First-principles data

Formula, Symmetry, Theory, Result
CuZnAs, F-43m, HSE06, calculated band gap 0.0 eV
C6H10Cl2N4, P2_1/c, r²SCAN+rVV10, avg. Bader charge (C) 0.43 e; avg. Bader charge (H) 0.41 e; avg. Bader charge (N) -1.30 e; avg. Bader charge (Cl) -0.76 e
Fe3PtAs8, P2/m, r2SCAN, volume per atom 16 Å³ per atom
Sr2AgGa, P4/mmm, r2SCAN, ρλ along the worst axis 16.0 ×10⁻¹⁶ Ω m²
Rb2CoBr2F2, C2/m, r²SCAN+U+rVV10, effective mass of electrons along the crystallographic b axis 36 mₑ
YTi2Rh3, P4/mmm, r2SCAN, interband ε2 at 0.5 eV 56; interband ε2 at 0.75 eV 49; interband ε2 at 1 eV 41; interband ε2 at 1.25 eV 31; interband ε2 at 1.5 eV 28; interband ε2 at 2 eV 20
Sr2AuAl, R3m, r²SCAN+rVV10, shear modulus of elasticity 10.4 GPa; Young modulus 27.2 GPa; Poisson's ratio σ 0.31; density 4.72 g/cm3; inverse volume compressibility 20.9 GPa; universal elastic anisotropy (AU) 2.1
La2Ag3Ga, Pmm2, r2SCAN, nearest-neighbour bond length d(Ag–Ga) 2.68 angstrom; minimum Ag–Ag interatomic distance 2.79 angstrom; nearest-neighbour bond length d(La–Ag) 3.27 angstrom
C17H16Cl2N2, P-1, r²SCAN+rVV10, hole effective mass at 3° from [110] 0.90 mₑ; hole effective mass at 22° from [1−10] 10 mₑ; effective hole mass along a direction tilted 15° from the normal to the a–b plane 39 mₑ
Ti5Nb2Pt, I4/mmm, r2SCAN, avg. Bader charge (Ti) 0.82 e; avg. Bader charge (Nb) -0.77 e; avg. Bader charge (Pt) -2.55 e
Rb3Zn2MnF9, P-3m1, r²SCAN+U, electron effective mass 0.48 mₑ
La4RuRh2, C2/m, r2SCAN, lanthanum 5d density of states at the Fermi energy per eV per lanthanum atom 0.53; lanthanum 4f density of states at the Fermi energy per eV per lanthanum atom 0.049; ruthenium 4d density of states at the Fermi energy per eV per ruthenium atom 0.16; rhodium 4d density of states at the Fermi energy per eV per rhodium atom 0.16
ScRhPtCu, F-43m, r2SCAN, avg. Bader charge (Sc) 1.64 e; avg. Bader charge (Rh) -0.65 e; avg. Bader charge (Pt) -1.13 e; avg. Bader charge (Cu) 0.14 e
Zr2AgZn2, P4/mbm, r2SCAN, plasma energy 2.77 eV; √⟨v_F²⟩ 2.96 ×10⁵ m/s; interconnect figure of merit ρλ 20.0 ×10⁻¹⁶ Ω m²; lowest Drude plasma frequency 2.23 eV; maximum Drude plasma frequency 3.63 eV; product of bulk resistivity and mean free path (ρ0λ) along the optimal axis 12.0 ×10⁻¹⁶ Ω m²
CaAl, Pmmn, r2SCAN, "absorption cross section per particle volume (C_abs/V) for a small sphere immersed in water, 400 to 700 nm 19 μm²/μm³; absorption cross section per particle volume (C_abs/V) for a small sphere immersed in water, 700 to 1350 nm 4.9 μm²/μm³"
Sr2MgAg3, Cm, r2SCAN, average atomic basin volume of strontium from Bader analysis 21.6 Å3; average atomic basin volume of magnesium from Bader analysis 13.6 Å3; average atomic basin volume of silver from Bader analysis 34.4 Å3